Simulation summary

When CaPt5 [P6/mmm] (r2SCAN structure) is calculated with r2SCAN+SOC, the ballistic-limit conductance per cross-sectional area, current crossing the (0001) plane is 0.581 ×10¹⁵ S/m², the ballistic-limit conductance per cross-sectional area, current crossing the (10-10) plane is 0.445 ×10¹⁵ S/m², the ballistic-limit conductance per cross-sectional area, current crossing the (11-20) plane is 0.453 ×10¹⁵ S/m² and the ballistic-limit conductance per cross-sectional area, current crossing the (10-11) plane is 0.584 ×10¹⁵ S/m².
When a C atom (in C6H19N3Si; bonded to 3 H and N; one of 6 alike) of reacted SiH(NMe2)3 (rearranged) on (2×2)-O_fcc/Ir(111) at θ_O = 0.25 (surface coverage 0.98 nm⁻²) is calculated with PBEsol ΔSCF on r2SCAN+rVV10 geometries (remark: not checked against measurements; other products may be lower), the chemical shift ΔE_b of the C 1s core level, vacuum-referenced by adding the adsorbate-free surface's work function, relative to C bound to 3 H and N in an isolated HSi(NMe2)3 molecule is 0.17 eV.